DFT results

The (11-20) surface of AgAl (space group R-3m) (10.2 Å film) was studied in PW91, where its N(E) within ~0.2 eV of EF equals 0.403 states/eV per atom.
Within optB86b-vdW, a neutral Co-on-Pt antisite in Co3PtGeSi3 (space group R3) (32-atom cell, from the pure elements) (remark: doubtful: it includes the strain energy of another functional's geometry) is found to have an E_form of -0.65 eV.
Mg incorporated on the Ni sublattice in layered perovskite potassium tetrafluoronickelate (on 1 of 4 sublattice sites) was studied in AM05 (remark: doubtful: it includes the strain energy of another functional's geometry), where its substitutional energy equals -5.53 eV.
Within r2SCAN, a (11-20) slab of akimotoite (magnesium metasilicate) (space group R-3, rhombohedral) (slab thickness = 4.7 Å) is found to have an ionization potential of 6.93 eV.
Pb4Zr2TiSnO12 (space group I4mm, tetragonal) was studied in MACE-MPA-0+D3(BJ) (machine-learned potential) (remark: doubtful: the cell and its end members may not have kept one structure), where its alloy formation enthalpy from the P4mm parent compounds Pb2ZrTiO6 and Pb2ZrSnO6 equals 2.693 meV atom⁻¹.
Ag6NbVO8 (space group C2) was studied in PET-OMat-S (machine-learned potential), where its isotropic shear modulus μ (Hill approximation) equals 11.92 GPa, its Hill-averaged Young's modulus equals 33.18 GPa, its frequency of the highest optical mode at Γ in the computed cell equals 757.5 cm^-1, its alloy formation enthalpy from the C2/c parent compounds Ag3VO4 and Ag3NbO4 equals 0.165 meV atom⁻¹, its Poisson's ratio from the Hill-averaged bulk and shear moduli equals 0.392 and its polycrystalline longitudinal sound velocity equals 3.339 km/s.
A sheet of Sb2OTe2 (space group C2/m) (2 layers) was studied in PBE+D3(BJ), where its directional harmonic mean hole mass ⟨1/mh*⟩⁻¹ equals 0.444 m_e.
Within r2SCAN, a (11-20) slab of Ga2AlSb3 (space group P3m1, trigonal) (slab thickness = 8.8 Å) is found to have a mean NN distance of 2.649 angstrom, a film thickness (nucleus to nucleus) of 7.156 angstrom and a minimum interatomic distance of 2.632 angstrom.
Within PBE+D2, a sheet of MoSeTe (space group P-3m1) (3 layers) (remark: doubtful) is found to have an ionization potential of 4.89 eV.
A neutral vacancy on the As sublattice in ordered BeSi0.5Ge0.5As2 (space group I-4, tetragonal) (periodic cell with 32 atoms) was studied in PBE (remark: doubtful), where its total magnetic moment per cell equals 0.926 μ_B.
Al substituting for Ti in pyrochlore La2Ti2O7 (space group Fd-3m) (1 in 8) was studied in PBEsol, where its a-axis length equals 10.36 angstrom, its average distance from the dopant site to its 6 nearest neighbors equals 1.963 angstrom and its volumetric strain based on volume per atom equals -0.356 %.
Within PBE, CaZn5 (space group P6/mmm) (remark: doubtful) is found to have a N(E) within ~0.4 eV of EF of 0.352 states/eV per atom.
Within PBEsol, a (11-20) slab of La3YO6 (space group P3m1, trigonal) (slab thickness = 5.8 Å) is found to have an E_vac − E_CBM of 1.27 eV.
Neutral Li at an interstitial site in ordered Sn0.0625Ge0.0625Si0.875 (space group P-42m, tetragonal) (32-site supercell, all Δμ = 0 relative to the elemental phases) was studied in LDA (remark: doubtful: it includes the strain energy of another functional's geometry), where its E_form equals -0.15 eV.
Within PBE, a neutral O vacancy (next to 3 V) in Al3V3C4O4 (space group Pm) (28-atom cell, from the pure elements) is found to have an E_form of 4.58 eV.
Within PBE, Te2MoO9 (space group P-3m1, trigonal) is found to have an E_form of -1.08 eV atom⁻¹.
Si substituting for Al (next to 8 Al and 4 Ta) in Ta3Al5 (space group P4/mmm) (20% Si) was studied in r2SCAN, where its N(E) within ~0.4 eV of EF equals 0.462 states/eV per atom.
P incorporated on the Se sublattice (next to 3 W) in ordered W0.5Mo0.5SeTe (space group Imm2, orthorhombic) (doped with 25% phosphorus) was studied in PBE+D3(BJ), where its a-axis length equals 3.407 angstrom, its cell parameter along the b axis equals 26.11 angstrom, its lattice parameter c equals 5.827 angstrom, its average distance from the dopant site to its 3 nearest neighbors equals 2.409 angstrom and its volumetric strain based on volume per atom equals -2.558 %.
Within LAK, a (11-20) slab of ordered CdSe0.5Te0.5 (space group P3m1, trigonal) (slab thickness = 8.9 Å) (remark: doubtful: it includes the strain energy of another functional's geometry) is found to have a surface energy σ of 0.27 J/m^2.
GaAlN2 (space group R-3m) was studied in HSE06@PBE, where its computed VBM–CBM gap equals 3.36 eV.
The (110) surface of half-Heusler ScAuSn (space group F-43m) (11.5 Å film) was studied in r2SCAN, where its surface energy σ equals 1.44 J/m^2.
Within PBE+D3(BJ), a sheet of WSSe (space group P-3m1) (3 layers) is found to have a mean NN distance of 2.454 angstrom, a thickness between the outermost atoms of 15.76 angstrom and a mean interlayer spacing ⟨d⟩ of 6.249 angstrom.
Within r2SCAN, the (010) surface of PtPd3Ni2Si3 (space group Amm2) (21.1 Å film) is found to have a N(E) within ~0.2 eV of EF of 0.238 states/eV per atom.
ZrTiS2Se2 (space group P-3m1) was studied in PBE+D3(BJ) (remark: doubtful), where its N(E) within ~0.4 eV of EF equals 0.273 states/eV per atom.
A sheet of ZrSnS4 (space group P2/m) (2 layers) was studied in rVV10, where its energy of cleavage equals 0.37 J/m^2.
Within PBE, Ti7PtSi8 (space group Pm, monoclinic) is found to have a N(E) within ~0.4 eV of EF of 0.579 states/eV per atom.
Within TPSS, Zr2RuFeSe2 (space group R3m) is found to have a computed energy gap between occupied and unoccupied states of 0.000 eV.
Within rev-vdW-DF2, Ag (space group Fm-3m) (remark: doubtful) is found to have a N(E) within ~0.4 eV of EF of 0.267 states/eV per atom.
Within SevenNet-l3i5 (machine-learned potential), a neutral vacancy on the Ni sublattice (next to 4 Ni, 4 Pd and 4 Pt) in FePtPd2Ni4 (space group P4mm, tetragonal) (32-site supercell, all Δμ = 0 relative to the elemental phases) is found to have an E_form of 1.02 eV.
Within LDA, Au incorporated on the Co sublattice in RuCo2NiSi8 (space group P4/mmm, tetragonal) (on 1 of 4 sublattice sites) is found to have a N(E) within ~0.4 eV of EF of 0.295 states/eV per atom.
A (110) slab of MoReS2Te2 (space group Imm2, orthorhombic) (slab thickness = 10.2 Å) was studied in PBE, where its mean NN distance equals 2.475 angstrom, its film thickness (nucleus to nucleus) equals 9.395 angstrom and its minimum interatomic distance equals 2.290 angstrom.
TaTiAl8 (space group P2/m, monoclinic) was studied in PBEsol, where its computed VBM–CBM gap equals 0.00 eV.